* KNdTc2O6 (space group R32): HSE06 (remark: 4f levels left out) theoretical minimum direct band gap 2.74 eV
* AsTeSe2 (space group P1): HSE06 theoretical minimum direct band gap 1.52 eV
* Ca2Cu3Mn3Tc8O24 (space group Pm-3): r2SCAN+U theoretical minimum direct band gap 0.43 eV
* Al2MoO6 (space group P21/c): r²SCAN theoretical minimum direct band gap 2.89 eV
* Sr(VO)2(PO4)2 (space group Fdd2): r2SCAN+U theoretical minimum direct band gap 1.65 eV
* (ClO2F)(ClO3F) (space group P212121): HSE06 theoretical minimum direct band gap 5.55 eV
* MgIn2SnP4 (space group I-42m): HSE06 theoretical minimum direct band gap 1.81 eV
* Cu3NiO5 (space group P-1): HSE06 theoretical minimum direct band gap 1.15 eV, crystal density 6.10 g/cm³
* NaCuCoSe2 (space group P3m1): HSE06 theoretical minimum direct band gap 1.00 eV
* berlinite-type BPO4: r2SCAN0 theoretical minimum direct band gap 10.86 eV, crystal density 3.10 g/cm³, energy relative to competing phases 26 meV per atom [lab value: density 3.05 g/cm³ (high-pressure trigonal, quartz form, experimental density)]
* Fe2GeO5 (space group I41/amd): HSE06 theoretical minimum direct band gap 2.67 eV, theoretical E_gap with SO coupling 2.61 eV
* Sc3O5 (space group C2/m): r²SCAN theoretical minimum direct band gap 4.00 eV